* monoclinic AuCrSe4 (P2/m), Ta replacing Cr, 1-in-4 replacement: r2SCAN meta-GGA lattice parameter a 5.205 Å, b-axis length 3.700 Å, cell length c 7.221 Å, mean distance between the dopant and its 6 nearest neighbours 2.581 Å, change in average atomic volume 2.230 %
* tetragonal AgAu5 (P4/mmm), Mg replacing Ag, 1-in-4 replacement: r2SCAN meta-GGA lattice parameter a 2.938 Å, cell length c 12.14 Å, mean distance between the dopant and its 12 nearest neighbours 2.890 Å, change in average atomic volume -0.149 %
* Sr2IrAuIn4 (Pm): r2SCAN meta-GGA lattice parameter a 4.506 Å, b-axis length 7.953 Å, cell length c 6.020 Å, ρ 8.494 g cm⁻³, mean NN distance 2.876 Å, mean interatomic distance between strontium and its 13 nearest neighbouring atoms 3.483 Å
* monoclinic ordered Ag2CdSnTe3.75Se0.25 (Cm): HSE06 hybrid DFT lattice parameter a 27.43 Å, b-axis length 9.154 Å, cell length c 9.125 Å
* ordered PtS0.75Se1.25, N replacing Se (site 4 of 5) in a sheet, 20% N doping: r2SCAN meta-GGA lattice parameter a 3.576 Å, b-axis length 12.24 Å, out-of-plane distance between the outermost atoms 3.009 Å, mean distance between the dopant and its 3 nearest neighbours 2.099 Å, change in the in-plane area per atom -4.415 %
* tetragonal Nb8CN4 (P4/mmm): r2SCAN meta-GGA lattice parameter a 4.360 Å, cell length c 8.794 Å
* triclinic GaPO2S2 (P1), Te replacing S (site 1 of 2), 1-in-12 replacement: HSE06 hybrid DFT lattice parameter a 5.147 Å, b-axis length 5.426 Å, cell length c 5.553 Å, mean distance between the dopant and its 2 nearest neighbours 2.501 Å, change in average atomic volume 2.514 %
* rhombohedral Ag3Mg4Ge (R-3m): r2SCAN meta-GGA lattice parameter a 4.670 Å, cell length c 23.18 Å, ρ 5.616 g cm⁻³, mean NN distance 2.833 Å, minimum distance between any two atoms 2.797 Å
* rhombohedral CuTa8N9 (R3m), two widely spaced dopants: r2SCAN meta-GGA lattice parameter a 9.005 Å, cell length c 17.32 Å, d_min(Cu–Cu) 5.945 Å
* β-MoMgO4 (C2/m), vanadium replacing Mo (site 2 of 2), 1-in-4 replacement: HSE06 hybrid DFT lattice parameter a 10.19 Å, b-axis length 9.356 Å, cell length c 6.970 Å, mean distance between the dopant and its 4 nearest neighbours 1.704 Å, change in average atomic volume -1.030 %
* Zr3NbO (Pm-3m), S substituting for O, 1 in 8: r2SCAN meta-GGA lattice parameter a 4.527 Å, mean distance between the dopant and its 6 nearest neighbours 2.383 Å, change in average atomic volume 2.748 %
* LaRuSn3 (I4mm): r2SCAN meta-GGA lattice parameter a 4.765 Å, cell length c 11.08 Å
* tetragonal PdCo3 (P4/mmm): r2SCAN meta-GGA lattice parameter a 2.609 Å, cell length c 7.056 Å
* monoclinic ZrSrAs2O8 (C2/m): HSE06 hybrid DFT lattice parameter a 8.579 Å, b-axis length 5.596 Å, cell length c 7.624 Å
* orthorhombic Pd2Ca5Ge (Fmmm), Ni replacing Pd, 1-in-8 replacement: r2SCAN meta-GGA lattice parameter a 10.90 Å, b-axis length 10.86 Å, cell length c 14.28 Å, mean distance between the dopant and its 9 nearest neighbours 2.971 Å, change in average atomic volume -0.477 %
* orthorhombic ordered Mg0.5Zn0.5O (Pmc21), N replacing O (next to 3 Mg and 1 Zn), 1-in-16 replacement: r2SCAN meta-GGA lattice parameter a 3.281 Å, b-axis length 11.32 Å, cell length c 5.122 Å, mean distance between the dopant and its 4 nearest neighbours 2.023 Å, change in average atomic volume 0.669 %